Simulation summary

Q: What does DFT (r2SCAN) give for chalcopyrite In₀.₅Ga₀.₅P (I4̄2d, no. 122)?
A: The rms displacement at 298 K (In, c) is 0.095 Å, the rms displacement at 298 K (In, perpendicular to c) is 0.092 Å, the rms displacement at 298 K (Ga, c) is 0.087 Å, the rms displacement at 298 K (Ga, perpendicular to c) is 0.089 Å, the rms displacement at 298 K (P, c) is 0.085 Å and the rms displacement at 298 K (P, perpendicular to c) is 0.085 Å.

Q: What does DFT (r2SCAN) give for hexagonal Sc₅Si₃ (P6₃/mcm, no. 193) (at 300 K)?
A: The frequency below which heat is carried (50%) is 85 cm-1 and the frequency below which heat is carried (90%) is 188 cm-1.